First-principles data

formula	symmetry	case	method	remark	result
monoclinic Li2CO3	-	(001) facet, 8.7 Å film	GGA-PBE	-	conduction band minimum below the vacuum level 1.01 eV
MgZn2Te3	Cm	neutral vacant magnesium site (site 1 of 2), 36-atom cell, from the pure elements	r2SCAN+D3(BJ)	doubtful: it includes the strain energy of another functional's geometry	E_form 3.92 eV
NiCu	P-6m2	(11-20) facet, 7.4 Å film	GGA-PBEsol	doubtful	density of electronic states g(E) within roughly 0.2 eV on either side of the Fermi level 0.954 states/eV per atom; spin polarisation in the vicinity of the Fermi level -55.86 %
corundum V2O3	R-3c	(0001) surface, 7.1 Å film	RPBE	doubtful: it includes the strain energy of another functional's geometry	surface energy σ 1.31 J/m²